Simulation summary

When an O atom (bonded to 3 In and 1 Zn; 2.49 Å from the defect) at interstitial H (charge -1; as H on metal; nearest metals Zn at 1.8 Å, In at 1.9 Å, In at 2.3 Å, Zn at 2.8 Å and Zn at 3.2 Å) in amorphous In-Zn-O with In:Zn = 1:2 is calculated with r2SCAN (remark: such values missed their lab check; a learned potential made the glass; usually not the lowest form at this charge; includes a lasting rearrangement of the glass; the sign means little, as η is near 1), the oxygen-17 quadrupolar coupling C_Q is 1.67 MHz and the asymmetry ηQ of the quadrupole coupling tensor is 0.91.
When an O atom (bonded to 2 In and 1 Ga; 2.99 Å from the defect) at an O vacancy holding one H (charge -1; as H on metal; the missing O was bonded to 2 In, 1 Ga and 1 Zn; nearest metals Zn at 1.8 Å, Ga at 2.0 Å, In at 2.2 Å, In at 2.6 Å and In at 3.3 Å) in amorphous mixed oxide of indium, gallium and zinc in the atomic proportions 3:2:1 is calculated with HSE06 on r²SCAN geometries (remark: such values missed their lab check; a learned potential made the glass; it may ionize in a larger cell; metals trap two of the electrons, and in HSE06 such forms are almost never as stable as charge +1; includes a lasting rearrangement of the glass), the oxygen-17 quadrupolar coupling C_Q is 4.97 MHz.
We ran r2SCAN on an O atom (bonded to 3 Ga; 3.08 Å from the defect) at interstitial H (charge +1; as a hydroxyl; nearest metals Ga at 2.4 Å, Ga at 2.4 Å, Ga at 2.8 Å, Zn at 2.9 Å and Ga at 3.0 Å) in amorphous Ga-Zn-O with Ga:Zn = 5:1 (remark: such values missed their lab check; a learned potential made the glass) and found that its oxygen-17 quadrupolar coupling C_Q is 5.71 MHz and its asymmetry ηQ of the quadrupole coupling tensor is 0.21.
When an O atom (bonded to 3 Ga; 2.97 Å from the defect) at an O vacancy (charge +2; the missing O was bonded to 3 Ga; nearest metals Ga at 2.3 Å, Ga at 2.3 Å, Ga at 2.9 Å, Zn at 3.0 Å and Ga at 3.0 Å) in amorphous mixed oxide of indium, gallium and zinc in the atomic proportions 1:4:1 is calculated with HSE06 on r²SCAN geometries (remark: such values missed their lab check; a learned potential made the glass; includes a lasting rearrangement of the glass), the oxygen-17 quadrupolar coupling C_Q is 6.12 MHz.
We ran HSE06 on r²SCAN geometries on an O atom (of a hydroxyl; neighbours Ga at 2.00 Å (which has 4 O), Zn at 2.01 Å (4 O), Ga at 2.19 Å (3 O); H at 1.008 Å; 1.01 Å from the defect) at interstitial H (charge -1; as a hydroxyl; nearest metals Ga at 2.5 Å, Zn at 2.5 Å, Ga at 2.5 Å, Ga at 2.7 Å and Ga at 2.8 Å) in amorphous Ga-Zn oxide (Ga:Zn = 2:1) (remark: such values missed their lab check; a learned potential made the glass; metals trap two of the electrons; the sign means little, as η is near 1) and found that its oxygen-17 quadrupolar coupling C_Q is 4.11 MHz and its asymmetry ηQ of the quadrupole coupling tensor is 0.88.
When an O atom (bonded to 1 In, 1 Ga and 1 Zn at 1.83 to 2.10 Å) in amorphous mixed oxide of indium, gallium and zinc in the atomic proportions 2:1:2 (pristine, quenched model 7) is calculated with LAK on r²SCAN geometries (remark: such values missed their lab check; a learned potential made the glass), the oxygen-17 quadrupolar coupling C_Q is 5.00 MHz.
We ran LAK on r²SCAN geometries on an O atom (bonded to 2 In, 1 Ga and 1 Zn; 2.96 Å from the defect) at an O vacancy (charge 0; the missing O was bonded to 4 In; nearest metals In at 1.6 Å, In at 1.9 Å, In at 2.0 Å, In at 2.7 Å and In at 3.6 Å) in amorphous In-Ga-Zn oxide (In:Ga:Zn = 4:1:1) (remark: such values missed their lab check; a learned potential made the glass; the sign means little, as η is near 1) and found that its oxygen-17 quadrupolar coupling C_Q is -1.95 MHz.
We ran r2SCAN on an O atom (bonded to 4 In; 3.54 Å from the defect) at interstitial H (charge -1; as a hydroxyl; nearest metals Ga at 2.3 Å, In at 2.4 Å, In at 2.5 Å, In at 2.7 Å and In at 2.8 Å) in amorphous In-Ga-O with In:Ga = 2:1 (remark: such values missed their lab check; a learned potential made the glass; it may ionize in a larger cell; metals trap two of the electrons, and in HSE06 such forms are almost never as stable as charge +1) and found that its oxygen-17 quadrupolar coupling C_Q is 1.62 MHz and its asymmetry ηQ of the quadrupole coupling tensor is 0.75.
We ran HSE06 on r²SCAN geometries on an O atom (bonded to 4 In; 3.31 Å from the defect) at an O vacancy (charge +2; the missing O was bonded to 2 In and 1 Ga; nearest metals Ga at 2.0 Å, In at 2.5 Å, In at 3.0 Å, In at 3.2 Å and Ga at 3.4 Å) in amorphous In-Ga oxide (In:Ga = 3:1) (remark: such values missed their lab check; a learned potential made the glass; includes a lasting rearrangement of the glass) and found that its oxygen-17 quadrupolar coupling C_Q is -1.63 MHz.
We ran HSE06 on r²SCAN geometries on an O atom (bonded to 4 Zn; 3.47 Å from the defect) at an O vacancy (charge +2; the missing O was bonded to 1 In and 3 Zn; nearest metals Zn at 1.7 Å, Zn at 1.9 Å, Zn at 2.5 Å, In at 2.7 Å and Zn at 3.3 Å) in amorphous In-Zn-O with In:Zn = 1:5 (remark: such values missed their lab check; a learned potential made the glass; includes a lasting rearrangement of the glass) and found that its oxygen-17 quadrupolar coupling C_Q is 2.89 MHz.
When an O atom (bonded to 1 Ga and 2 Zn at 1.78 to 1.95 Å) in amorphous Ga-Zn-O with Ga:Zn = 1:1 (pristine, quenched model 4) is calculated with r²SCAN with semicore states (remark: such values missed their lab check; a learned potential made the glass), the oxygen-17 quadrupolar coupling C_Q is 5.11 MHz.
When an O atom (bonded to 3 Zn; 2.64 Å from the defect) at an O vacancy holding one H (charge -1; as H on metal; the missing O was bonded to 1 Ga and 3 Zn; nearest metals Zn at 1.3 Å, Ga at 1.7 Å, Zn at 2.0 Å, Zn at 2.1 Å and Zn at 3.2 Å) in amorphous Ga-Zn oxide (Ga:Zn = 1:2) is calculated with HSE06 on r²SCAN geometries (remark: such values missed their lab check; a learned potential made the glass; it may ionize in a larger cell; metals trap two of the electrons, and in HSE06 such forms are almost never as stable as charge +1), the oxygen-17 quadrupolar coupling C_Q is 5.26 MHz.
We ran r²SCAN with semicore states on an O atom (bonded to 2 In and 2 Ga at 1.88 to 2.39 Å) in amorphous In-Ga-Zn oxide (In:Ga:Zn = 2:3:1) (defect-free, quenched sample 8) (remark: such values missed their lab check; a learned potential made the glass) and found that its oxygen-17 quadrupolar coupling C_Q is 2.92 MHz.
We ran HSE06 on r²SCAN geometries on an O atom (bonded to 2 In, 1 Ga and 1 Zn; to 2 In and 1 Ga without the defect; 2.91 Å from the defect) at interstitial H (charge +1; as a hydroxyl; nearest metals Zn at 2.6 Å, In at 2.6 Å, In at 2.7 Å, Zn at 2.9 Å and Ga at 3.2 Å) in amorphous InGaZnO4 cooled from the melt at 270 K/ps (remark: such values missed their lab check; a learned potential made the glass; includes a lasting rearrangement of the glass) and found that its oxygen-17 quadrupolar coupling C_Q is -2.94 MHz.
When an O atom (bonded to 3 In and 1 Zn at 1.98 to 2.30 Å) (the lower in coupling of 2 such) in amorphous In-Zn oxide (In:Zn = 2:1) (defect-free, quenched sample 6) is calculated with r²SCAN with semicore states (remark: such values missed their lab check; a learned potential made the glass), the oxygen-17 quadrupolar coupling C_Q is 1.58 MHz.
We ran HSE06 on r²SCAN geometries on an O atom (bonded to 3 In and 1 Ga; 3.41 Å from the defect) at interstitial H (charge +1; as a hydroxyl; nearest metals In at 2.6 Å, In at 2.6 Å, In at 3.0 Å, In at 3.4 Å and In at 3.4 Å) in amorphous In-Ga-O with In:Ga = 1:1 (remark: such values missed their lab check; a learned potential made the glass) and found that its oxygen-17 quadrupolar coupling C_Q is 2.71 MHz.
When an O atom (bonded to 4 In at 2.12 to 2.55 Å) in amorphous In2O3 (defect-free, quenched sample 5) is calculated with r²SCAN with semicore states (remark: such values missed their lab check; a learned potential made the glass), the oxygen-17 quadrupolar coupling C_Q is -1.75 MHz.
We ran r2SCAN on an O atom (bonded to 2 In and 2 Zn; 3.59 Å from the defect) at interstitial H (charge -1; as H on metal; nearest metals Zn at 1.6 Å, In at 2.2 Å, Zn at 2.6 Å, Ga at 2.7 Å and Ga at 3.1 Å) in amorphous In-Ga-Zn oxide (In:Ga:Zn = 1:3:6) (remark: such values missed their lab check; a learned potential made the glass; usually not the lowest form at this charge; includes a lasting rearrangement of the glass) and found that its oxygen-17 quadrupolar coupling C_Q is -3.27 MHz and its asymmetry ηQ of the quadrupole coupling tensor is 0.32.
We ran LAK on r²SCAN geometries on an O atom (bonded to 1 In, 1 Ga and 1 Zn; 2.93 Å from the defect) at interstitial H (charge -1; as H on metal; nearest metals Zn at 1.6 Å, Zn at 1.7 Å, Ga at 2.5 Å, Zn at 2.5 Å and Ga at 3.0 Å) in amorphous In-Ga-Zn oxide (In:Ga:Zn = 2:1:3) (remark: such values missed their lab check; a learned potential made the glass; usually not the lowest form at this charge) and found that its oxygen-17 quadrupolar coupling C_Q is -5.77 MHz.
We ran HSE06 on r²SCAN geometries on an O atom (bonded to 1 In, 1 Ga and 1 Zn; 3.09 Å from the defect) at an O vacancy holding two H (charge 0; as two H on metals; the missing O was bonded to 2 In, 1 Ga and 1 Zn; nearest metals In at 2.0 Å, In at 2.2 Å, Ga at 2.3 Å, Zn at 2.8 Å and Ga at 3.3 Å) in amorphous mixed oxide of indium, gallium and zinc in the atomic proportions 3:1:2 (remark: such values missed their lab check; a learned potential made the glass; includes a lasting rearrangement of the glass) and found that its oxygen-17 quadrupolar coupling C_Q is 5.67 MHz.
We ran HSE06 on r²SCAN geometries on an O atom (bonded to 4 Zn; 3.06 Å from the defect) at an O vacancy holding two H (charge +2; as one H on metal and a hydroxyl; the missing O was bonded to 4 Zn; nearest metals Zn at 1.9 Å, Zn at 1.9 Å, Zn at 2.3 Å, Zn at 2.9 Å and Zn at 3.1 Å) in amorphous Ga-Zn-O with Ga:Zn = 1:5 (remark: such values missed their lab check; a learned potential made the glass) and found that its oxygen-17 quadrupolar coupling C_Q is -2.70 MHz.
We ran r2SCAN on an O atom (bonded to 3 Ga; to 2 Ga without the defect; 3.98 Å from the defect) at interstitial H (charge +1; as a hydroxyl; nearest metals Ga at 2.5 Å, Ga at 2.6 Å, In at 2.8 Å, Ga at 2.8 Å and Ga at 2.8 Å) in amorphous In-Ga-O with In:Ga = 1:5 (remark: such values missed their lab check; a learned potential made the glass; includes a lasting rearrangement of the glass) and found that its oxygen-17 quadrupolar coupling C_Q is 5.18 MHz and its asymmetry ηQ of the quadrupole coupling tensor is 0.82.
When an O atom (bonded to 4 In; 3.08 Å from the defect) at an O vacancy (charge +2; the missing O was bonded to 4 In; nearest metals In at 2.3 Å, In at 2.5 Å, In at 2.7 Å, In at 2.8 Å and Zn at 3.1 Å) in amorphous In-Zn oxide (In:Zn = 1:1) is calculated with LAK on r²SCAN geometries (remark: such values missed their lab check; a learned potential made the glass; includes a lasting rearrangement of the glass), the oxygen-17 quadrupolar coupling C_Q is 2.06 MHz.
We ran HSE06 on r²SCAN geometries on an O atom (bonded to 3 Ga; 2.61 Å from the defect) at interstitial H (charge +1; as a hydroxyl; nearest metals Ga at 2.5 Å, Ga at 2.7 Å, Ga at 2.7 Å, In at 2.7 Å and Ga at 3.3 Å) in amorphous In-Ga-O with In:Ga = 1:2 (remark: such values missed their lab check; a learned potential made the glass) and found that its oxygen-17 quadrupolar coupling C_Q is 4.87 MHz.
When an O atom (bonded to 1 In, 1 Ga and 1 Zn; 3.92 Å from the defect) at an O vacancy (charge 0; the missing O was bonded to 2 In and 2 Zn; nearest metals In at 1.7 Å, Zn at 1.7 Å, In at 2.4 Å, Zn at 2.7 Å and Zn at 3.1 Å) in amorphous In-Ga-Zn oxide (In:Ga:Zn = 5:1:6) is calculated with r2SCAN (remark: such values missed their lab check; a learned potential made the glass), the oxygen-17 quadrupolar coupling C_Q is 5.00 MHz and the asymmetry ηQ of the quadrupole coupling tensor is 0.40.